First-principles data

gaseous Nb(NtBu)H2, name: (tert-butylimido)dihydridoniobium | ωB97M-V//ωB97X-D3(BJ) (remark: not checked against measurements; a ground state's spin is unsure) | adiabatic ionization energy (the cation is rearranged): 6.86 eV
gaseous FeH(CO)2, name: dicarbonylhydridoiron | B2GP-PLYP-D3(BJ)//ωB97X-D3(BJ) (remark: not checked against measurements; a ground state's spin is unsure; spin-contaminated; a structure keeps a stray imaginary mode) | adiabatic ionization energy: 7.17 eV
gaseous Ga(NH2)3, name: triamidogallium | ωB97M-V//ωB97X-D3(BJ) (remark: not checked against measurements) | adiabatic ionization energy: 8.80 eV
gaseous OF, name: oxygen monofluoride | PBE0-D3(BJ)//ωB97X-D3(BJ) | adiabatic ionization energy: 12.62 eV
gaseous AsCl2(NHtBu), name: (tert-butylamino)dichloroarsine | r2SCAN-D4//ωB97X-D3(BJ) (remark: not checked against measurements; the ion is at best metastable) | adiabatic ionization energy: 8.38 eV
gaseous ZrMeCl, name: chloro(methyl)zirconium | PBE0-D3(BJ)//ωB97X-D3(BJ) (remark: not checked against measurements; a ground state's spin is unsure) | adiabatic ionization energy: 6.66 eV | vertical electron affinity: 0.79 eV | adiabatic electron affinity: 0.89 eV
gaseous LaCl2(NCMe), name: (acetonitrile)dichlorolanthanum | ωB97M-V//ωB97X-D3(BJ) (remark: not checked against measurements) | adiabatic ionization energy: 5.31 eV
gaseous Mo(C2H4)(CO)5, name: pentacarbonyl(ethylene)molybdenum | ωB97M-V//ωB97X-D3(BJ) (remark: not checked against measurements; far from the other functionals) | adiabatic ionization energy: 7.45 eV
gaseous Ta(NMe2)2, name: bis(dimethylamido)tantalum | PBE0-D3(BJ)//ωB97X-D3(BJ) (remark: not checked against measurements; a ground state's spin is unsure) | adiabatic ionization energy: 5.59 eV
gaseous CuO2, name: copper dioxide | PBE0-D3(BJ)//ωB97X-D3(BJ) (remark: not checked against measurements; a ground state's spin is unsure) | adiabatic ionization energy (the cation is rearranged): 10.14 eV
gaseous CBr3I, name: tribromoiodomethane | ωB97M-V//ωB97X-D3(BJ) (remark: not checked against measurements; the ion is at best metastable) | adiabatic ionization energy (the cation is rearranged): 9.50 eV
gaseous GeO2, name: germanium dioxide | r2SCAN-D4//ωB97X-D3(BJ) (remark: not checked against measurements) | adiabatic ionization energy: 11.70 eV | vertical electron affinity: 1.20 eV | adiabatic electron affinity: 2.17 eV | anion vertical detachment energy: 3.01 eV